F-terminated amorphous HfO<sub>2</sub> (6.7 F nm⁻²), reaction F* + MoOCl4 → Cl* + MoOFCl3, 1.19 nm² surface unit cell by optB88-vdW//r²SCAN+rVV10 (remark: not checked against measurements; one patch of a glass that a learned potential made; the slab has a lower form) -> E(adsorbed products) − E(separated reactants) -1.30 eV, net reaction energy with reactants and products at infinite separation 0.16 eV, desorption energy of the gaseous by-product 1.46 eV